Simulation summary

amorphous Ga2O3, O atom (bonded to 3 Ga; 3.70 Å from the defect) at an O vacancy holding two H (charge +2; as one H on metal and a hydroxyl; the missing O was bonded to 3 Ga; nearest metals Ga at 1.8 Å, Ga at 1.9 Å, Ga at 2.4 Å, Ga at 3.1 Å and Ga at 3.5 Å) by DFT-r2SCAN (remark: such values missed their lab check; a learned potential made the glass) → quadrupole coupling C_Q of ¹⁷O 5.04 MHz, field-gradient asymmetry η 0.39
amorphous InGaO_x (In/Ga = 1/2), O atom (bonded to 3 In and 1 Ga at 1.97 to 2.41 Å), defect-free, quenched sample 1 by r2SCAN with semicore states (remark: such values missed their lab check; a learned potential made the glass) → quadrupole coupling C_Q of ¹⁷O 1.30 MHz
amorphous InGaZnO4 (cooled at 270 K/ps), O atom (bonded to 1 In, 1 Ga and 1 Zn; 3.34 Å from the defect) at an O vacancy (charge 0; the missing O was bonded to 1 In, 1 Ga and 2 Zn; nearest metals Ga at 1.5 Å, In at 1.9 Å, Zn at 2.2 Å, Zn at 2.5 Å and In at 3.5 Å) by HSE06 on r2SCAN geometries (remark: such values missed their lab check; a learned potential made the glass) → quadrupole coupling C_Q of ¹⁷O 5.87 MHz
amorphous indium gallium zinc oxide with an atomic ratio of In:Ga:Zn = 4:2:3, O atom (bonded to 2 In and 1 Ga; 2.84 Å from the defect) at interstitial H (charge -1; as H on metal; nearest metals In at 1.9 Å, In at 2.1 Å, In at 3.0 Å, Zn at 3.3 Å and Ga at 3.6 Å) by LAK on r2SCAN geometries (remark: such values missed their lab check; a learned potential made the glass; usually not the lowest form at this charge) → quadrupole coupling C_Q of ¹⁷O 5.67 MHz
amorphous InGaO_x (In/Ga = 1/5), O atom (bonded to 3 Ga at 1.80 to 1.95 Å), defect-free, quenched sample 2 by DFT-r2SCAN (remark: such values missed their lab check; a learned potential made the glass) → quadrupole coupling C_Q of ¹⁷O 4.80 MHz, field-gradient asymmetry η 0.21
amorphous indium gallium zinc oxide with an atomic ratio of In:Ga:Zn = 2:1:1, O atom (bonded to 1 In, 1 Ga and 1 Zn; 3.01 Å from the defect) at an O vacancy holding one H (charge -1; as H on metal; the missing O was bonded to 1 Ga and 2 Zn; nearest metals Zn at 1.6 Å, Ga at 1.6 Å, Zn at 2.2 Å, Zn at 2.6 Å and In at 3.3 Å) by HSE06 on r2SCAN geometries (remark: such values missed their lab check; a learned potential made the glass; the structure isn't a minimum in HSE06; it may ionize in a larger cell; metals trap two of the electrons, and in HSE06 such forms are almost never as stable as charge +1) → quadrupole coupling C_Q of ¹⁷O 4.28 MHz
amorphous In2O3, O atom (bonded to 4 In; 3.48 Å from the defect) at interstitial H (charge -1; as a hydroxyl; nearest metals In at 2.3 Å, In at 2.6 Å, In at 2.7 Å, In at 2.8 Å and In at 3.0 Å) by HSE06 on r2SCAN geometries (remark: such values missed their lab check; a learned potential made the glass; it may ionize in a larger cell; metals trap two of the electrons, and in HSE06 such forms are almost never as stable as charge +1; includes a lasting rearrangement of the glass) → quadrupole coupling C_Q of ¹⁷O -1.26 MHz
amorphous indium gallium zinc oxide with an atomic ratio of In:Ga:Zn = 2:1:2, O atom (bonded to 3 In; to 3 In and 1 Ga without the defect; 2.63 Å from the defect) at an O vacancy holding one H (charge -1; as H on metal; the missing O was bonded to 2 In and 2 Zn; nearest metals In at 2.2 Å, In at 2.2 Å, Zn at 2.5 Å, Zn at 2.9 Å and Zn at 3.0 Å) by HSE06 on r2SCAN geometries (remark: such values missed their lab check; a learned potential made the glass; it may ionize in a larger cell; metals trap two of the electrons, and in HSE06 such forms are almost never as stable as charge +1; includes a lasting rearrangement of the glass; the sign means little, as η is near 1) → quadrupole coupling C_Q of ¹⁷O 3.40 MHz
amorphous indium gallium zinc oxide with an atomic ratio of In:Ga:Zn = 1:3:2, O atom (bonded to 2 Ga and 1 Zn; 2.83 Å from the defect) at interstitial H (charge -1; as H on metal; nearest metals Ga at 1.6 Å, Ga at 2.4 Å, Zn at 2.4 Å, Ga at 2.8 Å and Zn at 2.9 Å) by LAK on r2SCAN geometries (remark: such values missed their lab check; a learned potential made the glass; usually not the lowest form at this charge; includes a lasting rearrangement of the glass) → quadrupole coupling C_Q of ¹⁷O 4.06 MHz
amorphous In-Ga-Zn oxide (In:Ga:Zn = 1:2:1), O atom (neighbours Zn at 1.83 Å (which has 3 O), Ga at 1.88 Å (5 O), Zn at 2.15 Å (5 O), In at 2.33 Å (6 O); 2.44 Å from the defect) at an O vacancy holding one H (charge -1; as H on metal; the missing O was bonded to 1 Ga and 3 Zn; nearest metals Zn at 1.7 Å, Zn at 1.8 Å, Zn at 2.3 Å, Ga at 2.8 Å and In at 3.5 Å) by LAK on r2SCAN geometries (remark: such values missed their lab check; a learned potential made the glass; metals trap two of the electrons, and in HSE06 such forms are almost never as stable as charge +1) → quadrupole coupling C_Q of ¹⁷O -3.37 MHz, field-gradient asymmetry η 0.64
amorphous InGaO_x (In/Ga = 3/1), O atom (bonded to 4 In; 3.08 Å from the defect) at interstitial H (charge +1; as a hydroxyl; nearest metals In at 2.6 Å, In at 2.6 Å, Ga at 2.8 Å, In at 2.8 Å and In at 3.2 Å) by LAK on r2SCAN geometries (remark: such values missed their lab check; a learned potential made the glass; includes a lasting rearrangement of the glass) → quadrupole coupling C_Q of ¹⁷O -2.19 MHz
amorphous indium gallium zinc oxide with an atomic ratio of In:Ga:Zn = 1:1:2, O atom (bonded to 2 In, 1 Ga and 1 Zn at 1.85 to 2.30 Å), defect-free, quenched sample 2 by r2SCAN with semicore states (remark: such values missed their lab check; a learned potential made the glass) → quadrupole coupling C_Q of ¹⁷O -2.53 MHz
amorphous indium gallium zinc oxide with an atomic ratio of In:Ga:Zn = 10:1:1, O atom (bonded to 4 In; 2.95 Å from the defect) at interstitial H (charge +1; as a hydroxyl; nearest metals In at 2.5 Å, In at 2.6 Å, In at 2.6 Å, In at 2.9 Å and In at 3.1 Å) by HSE06 on r2SCAN geometries (remark: such values missed their lab check; a learned potential made the glass) → quadrupole coupling C_Q of ¹⁷O -2.47 MHz
amorphous indium gallium zinc oxide with an atomic ratio of In:Ga:Zn = 3:1:2, O atom (bonded to 1 In, 1 Ga and 1 Zn at 1.87 to 2.16 Å), defect-free, quenched sample 6 by LAK on r2SCAN geometries (remark: such values missed their lab check; a learned potential made the glass) → quadrupole coupling C_Q of ¹⁷O 2.75 MHz
amorphous indium gallium zinc oxide with an atomic ratio of In:Ga:Zn = 3:1:1, O atom (bonded to 1 In and 2 Ga at 1.85 to 2.12 Å), defect-free, quenched sample 3 by LAK on r2SCAN geometries (remark: such values missed their lab check; a learned potential made the glass) → quadrupole coupling C_Q of ¹⁷O 4.74 MHz
amorphous indium gallium zinc oxide with an atomic ratio of In:Ga:Zn = 2:2:1, O atom (bonded to 3 In and 1 Zn at 2.10 to 2.19 Å), defect-free, quenched sample 8 by HSE06 on r2SCAN geometries (remark: such values missed their lab check; a learned potential made the glass) → quadrupole coupling C_Q of ¹⁷O 1.60 MHz
amorphous indium gallium zinc oxide with an atomic ratio of In:Ga:Zn = 1:1:4, O atom (bonded to 1 In and 3 Zn; 3.87 Å from the defect) at interstitial H (charge +1; as a hydroxyl; nearest metals Ga at 2.4 Å, Zn at 2.6 Å, In at 2.6 Å, Ga at 3.1 Å and Ga at 3.5 Å) by LAK on r2SCAN geometries (remark: such values missed their lab check; a learned potential made the glass; the sign means little, as η is near 1) → quadrupole coupling C_Q of ¹⁷O -2.27 MHz
amorphous In-Zn oxide (In:Zn = 1:5), O atom (bonded to 1 In and 3 Zn; 3.01 Å from the defect) at an O vacancy holding one H (charge +1; as H on metal; the missing O was bonded to 4 Zn; nearest metals Zn at 1.8 Å, Zn at 1.8 Å, Zn at 2.4 Å, Zn at 2.9 Å and Zn at 3.1 Å) by HSE06 on r2SCAN geometries (remark: such values missed their lab check; a learned potential made the glass) → quadrupole coupling C_Q of ¹⁷O -3.14 MHz
amorphous indium gallium zinc oxide with an atomic ratio of In:Ga:Zn = 2:1:3, O atom (bonded to 2 In and 2 Zn at 1.94 to 2.25 Å), defect-free, quenched sample 1 by HSE06 on r2SCAN geometries (remark: such values missed their lab check; a learned potential made the glass) → quadrupole coupling C_Q of ¹⁷O 2.82 MHz
amorphous GaZnO_x (Ga/Zn = 1/1), O atom (bonded to 2 Ga and 1 Zn at 1.84 to 1.89 Å), defect-free, quenched sample 1 by LAK on r2SCAN geometries (remark: such values missed their lab check; a learned potential made the glass) → quadrupole coupling C_Q of ¹⁷O 5.41 MHz
amorphous In-Ga-Zn oxide (In:Ga:Zn = 1:3:6), O atom (neighbours Ga at 1.80 Å (which has 4 O), Zn at 1.93 Å (4 O), Zn at 1.99 Å (4 O); 3.05 Å from the defect) at interstitial H (charge -1; as H on metal; nearest metals Ga at 1.6 Å, Zn at 2.0 Å, Zn at 2.1 Å, Zn at 3.2 Å and Zn at 3.3 Å) by HSE06 on r2SCAN geometries (remark: such values missed their lab check; a learned potential made the glass; usually not the lowest form at this charge) → quadrupole coupling C_Q of ¹⁷O 4.93 MHz, field-gradient asymmetry η 0.73
amorphous InGaO_x (In/Ga = 2/1), O atom (bonded to 3 In and 1 Ga at 1.94 to 2.44 Å), defect-free, quenched sample 2 by r2SCAN with semicore states (remark: such values missed their lab check; a learned potential made the glass) → quadrupole coupling C_Q of ¹⁷O 3.56 MHz
amorphous indium gallium zinc oxide with an atomic ratio of In:Ga:Zn = 5:1:3, O atom (bonded to 2 In and 2 Zn; 2.83 Å from the defect) at an O vacancy (charge 0; the missing O was bonded to 3 In and 1 Ga; nearest metals In at 2.0 Å, In at 2.1 Å, In at 2.3 Å, Ga at 2.6 Å and In at 3.5 Å) by HSE06 on r2SCAN geometries (remark: such values missed their lab check; a learned potential made the glass; it may ionize in a larger cell) → quadrupole coupling C_Q of ¹⁷O 1.95 MHz